Simulation summary

Formula	Symmetry	Functional	Calculated band gap including spin-orbit coupling [eV]
orthorhombic Au3 La2 Sb1	Pmm2, No. 25	HSE06	0.00
rhombohedral Au1 Ga1 Mg1 Zn1	R3m, No. 160	r2SCAN	0.00
rhombohedral Ba1 Sb2 Sn2	R-3m, No. 166	r2SCAN+rVV10	0.00
orthorhombic Fe5 Ir6 Rh1	Cmmm, No. 65	r2SCAN	0.00